Simulation summary

When CaBeSi (P63/mmc) is calculated with PBE, the heat of formation is -0.34 eV per atom.
When CaAgP3O9 (P-1) is calculated with DD-r2SCANH with spin-orbit coupling, the calculated electronic band gap is 7.20 eV.
When interstitial H in CaNd2Pd2 (P4/mbm) is calculated with r²SCAN (remark: 4f moments left out), the binding energy Eb of one inserted H atom is 0.79 eV, the volume change on inserting one H atom is 1.6 Å³ and the total magnetic moment of the cell with one extra H atom relative to the pristine cell is 0.00 μB.
We ran r²SCAN on Hf2PdBi2 (I4/mmm) and found that its magnetization M is 0.00 Bohr magnetons per atom.
When potassium lanthanum fluoride (I41/amd) is calculated with r²SCAN, the volume per atom is 17.0 A^3/atom.
When ordered Zr0.5Ti0.5N (R-3m) (compare: mixture) is calculated with PBEsol, the V0 (PBEsol) is 10.55 A^3/atom and the E_form at the PBEsol level is -1.877 eV per atom.
We ran HSE (25% exact exchange in Si, 33% in Ge) defect energies with mass action on silicon–germanium with 39% germanium content, grown at 650 °C and doped with gallium to 10^19.33 atoms/cm³ (remark: an upper limit) and found that its log₁₀(compensating charge density/cm⁻³) is 12.
We ran r²SCAN on CoIr6Al (Fm-3m) and found that its magnetization M is 0.00 Bohr magnetons per atom.
We ran r²SCAN on the NaHf4P5 (001) surface (I4/m) and found that its work function Φ is 3.80 eV.
When RhSbF8 (C2/m) is calculated with r2SCAN+rVV10, the heat of formation is -2.16 eV per atom.
When a 20 µm thick 2H-AlGaN2 layer with a doping concentration of 4 × 10¹⁵ cm⁻³ is calculated with VASP (mBJ), the BV is 7990 V, the peak electric field at breakdown is 4.82 MV/cm, the log₁₀ tunnelling current density at breakdown is -8.96 A/cm² and the hole impact ionization threshold energy is 5.68 eV.
When Sc2Ni (P-62m) is calculated with r²SCAN, the heat of formation is -0.29 eV per atom.
We ran r2SCAN+rVV10 on MgZnO2 (P3121) and found that its heat of formation is -2.31 eV per atom.
When RbTa(BO3)2 (R-3m) is calculated with r²SCAN, the magnetization M is 0.00 Bohr magnetons per atom.
We ran PBE on F–Si–O–Si–CN dimers and found that its destabilisation due to strain and steric congestion is 0.35 eV per dimer and its ionisation energy I is 7.67 eV.
Experiment gives ZnGeP2 (I-42d) a band gap of 2.1 eV (single crystal, 300 K). When chalcopyrite-type ZGP is calculated with HSE06+D3, the calculated electronic band gap is 1.87 eV.